Compound, Space group, System, experimental value, Method, CBM depth below vacuum [eV]
ScGaN2, Pmn21, "(100) surface, 10.0 Å film", -, AM05, 1.61
zinc-blende AlAs, F-43m, "(110) surface, 6.1 Å film", "AlAs (zincblende, F-43m): electron affinity 3.51 eV (298 K)", r²SCAN+rVV10, 5.06